Computed values

With r²SCAN+rVV10, we obtain for one N2 molecule in LaAlO$_{3}$ (amorphous) (at one cell's bottleneck, in a ring of 5 Al and 5 O atoms, centred 1.68 Å from the nearest atom of the undisturbed glass, closest contact N to O 2.39 Å) (remark: a learned potential made the glass; bonds of the glass change) a hopping distance for the barrier crossing of 4.3 angstrom and a largest net host-atom displacement for the hop across the barrier of 0.8 angstrom. Calculations on one He atom in silicon-rich hydrogenated amorphous silicon nitride (SiN:H) with 13% H (modelled as Si52N56H16) (at one cell's bottleneck, in a ring of 6 Si and 6 N atoms, centred 1.89 Å from the nearest atom of the undisturbed glass, closest contact He to N 2.14 Å) with r²SCAN+rVV10 (remark: the glass is a bond-switching model) yield a hopping distance for the barrier crossing of 6.2 angstrom, a largest net host-atom displacement for the hop across the barrier of 0.3 angstrom, a single-hop migration barrier from the shallower site (coarser settings) of 0.97 eV and an activation energy for that single hop out of the deeper well (coarser computational settings) of 1.22 eV. With r²SCAN+rVV10, we obtain for one H2 molecule in ZrSiO$_{4}$ (amorphous) (at one cell's bottleneck, in a ring of 5 Zr, 4 Si and 9 O atoms, centred 2.04 Å from the nearest atom of the undisturbed glass, closest contact H to O 2.17 Å) (remark: a learned potential made the glass) a hopping distance for the barrier crossing of 5.0 angstrom, a largest net host-atom displacement for the hop across the barrier of 0.1 angstrom, a single-hop migration barrier from the shallower site (coarser settings) of 0.66 eV and an activation energy for that single hop out of the deeper well (coarser computational settings) of 0.76 eV. With r²SCAN+rVV10, we obtain for one Ar atom in TiSi$_{2}$O$_{6}$ (amorphous) (at one cell's bottleneck, in a ring of 1 Ti, 7 Si and 8 O atoms, centred 1.75 Å from the nearest atom of the undisturbed glass, closest contact Ar to O 2.66 Å) (remark: a learned potential made the glass) a hopping distance for the barrier crossing of 6.1 angstrom, a largest net host-atom displacement for the hop across the barrier of 0.7 angstrom, a single-hop migration barrier from the shallower site (coarser settings) of 1.26 eV and an activation energy for that single hop out of the deeper well (coarser computational settings) of 1.43 eV. Calculations on one Kr atom in MgAl$_{2}$O$_{4}$ (amorphous) (at one cell's bottleneck, centred 0.8 Å from the nearest atom of the undisturbed glass, closest contact Kr to Al 2.43 Å) with r²SCAN+rVV10 (remark: a learned potential made the glass; bonds of the glass change; a lower path may be missing) yield a hopping distance for the barrier crossing of 0.8 angstrom, a largest net host-atom displacement for the hop across the barrier of 1.5 angstrom, a single-hop migration barrier from the shallower site (coarser settings) of 0.20 eV and an activation energy for that single hop out of the deeper well (coarser computational settings) of 0.32 eV. With r²SCAN+rVV10, we obtain for one Kr atom in Ga$_{2}$O$_{3}$ (amorphous) (at one cell's bottleneck, in a ring of 6 Ga and 6 O atoms, centred 1.23 Å from the nearest atom of the undisturbed glass, closest contact Kr to O 2.53 Å) (remark: a learned potential made the glass; bonds of the glass change; a lower path may be missing) a hopping distance for the barrier crossing of 2.4 angstrom, a largest net host-atom displacement for the hop across the barrier of 1.9 angstrom, a single-hop migration barrier from the shallower site (coarser settings) of 0.10 eV and an activation energy for that single hop out of the deeper well (coarser computational settings) of 2.31 eV. Calculations on one Ne atom in Ta$_{2}$O$_{5}$ (amorphous) (at one cell's bottleneck, in a ring of 5 Ta and 5 O atoms, centred 1.82 Å from the nearest atom of the undisturbed glass, closest contact Ne to O 2.48 Å) with r²SCAN+rVV10 (remark: a learned potential made the glass; the top is approximate, as no saddle converged) yield a hopping distance for the barrier crossing of 5.5 angstrom, a largest net host-atom displacement for the hop across the barrier of 0.1 angstrom, a single-hop migration barrier from the shallower site (coarser settings) of 0.43 eV and an activation energy for that single hop out of the deeper well (coarser computational settings) of 0.55 eV. With r²SCAN+rVV10, we obtain for one Kr atom in PSG with a cation fraction P/(P + Si) of 1/9 (model Si$_{32}$P$_{4}$O$_{74}$) (at one cell's bottleneck, in a ring of 9 Si, 1 P and 10 O atoms, centred 1.37 Å from the nearest atom of the undisturbed glass, closest contact Kr to O 2.73 Å) (remark: the glass is a bond-switching model) a hopping distance for the barrier crossing of 3.6 angstrom, a largest net host-atom displacement for the hop across the barrier of 1.8 angstrom, a single-hop migration barrier from the shallower site (coarser settings) of 0.32 eV and an activation energy for that single hop out of the deeper well (coarser computational settings) of 0.96 eV. With r²SCAN+rVV10, we obtain for one HF molecule in bond-switching model of amorphous SiO$_{2}$ at normal density (at one cell's bottleneck, in a ring of 7 Si and 7 O atoms, centred 2.45 Å from the nearest atom of the undisturbed glass, closest contact H to O 1.62 Å) (remark: the glass is a bond-switching model) a hopping distance for the barrier crossing of 3.6 angstrom, a largest net host-atom displacement for the hop across the barrier of 0.3 angstrom, a single-hop migration barrier from the shallower site (coarser settings) of 0.19 eV and an activation energy for that single hop out of the deeper well (coarser computational settings) of 0.31 eV. Calculations on one He atom in Sc$_{2}$O$_{3}$ (amorphous) (at one cell's bottleneck, in a ring of 4 Sc and 4 O atoms, centred 1.5 Å from the nearest atom of the undisturbed glass, closest contact He to O 2.04 Å) with r²SCAN+rVV10 (remark: a learned potential made the glass) yield a hopping distance for the barrier crossing of 4.9 angstrom, a largest net host-atom displacement for the hop across the barrier of 0.3 angstrom, a single-hop migration barrier from the shallower site (coarser settings) of 0.84 eV and an activation energy for that single hop out of the deeper well (coarser computational settings) of 0.90 eV. With r²SCAN+rVV10, we obtain for one triplet O2 molecule in GeSe$_{2}$ (amorphous) (at one cell's bottleneck, centred 2.46 Å from the nearest atom of the undisturbed glass, closest contact O to Se 2.88 Å) (remark: a learned potential made the glass; the search can miss sites where the gas takes an electron or reacts; the top is approximate, as no saddle converged) a hopping distance for the barrier crossing of 6.8 angstrom, a largest net host-atom displacement for the hop across the barrier of 0.9 angstrom, a single-hop migration barrier from the shallower site (coarser settings) of 0.03 eV and an activation energy for that single hop out of the deeper well (coarser computational settings) of 0.58 eV.